MnRu2Al (I4/mmm), -3% biaxial strain in the (001) plane | DFT-LDA | net magnetic moment μ: 0.0 Bohr magnetons per atom
GeBi2STe3, freestanding sheet, uniaxial strain ε_yy = +1.5%, y in-plane and ⊥ shortest lattice vector | HSE06 hybrid DFT (remark: doubtful) | valence band maximum below the vacuum level: 5.5 eV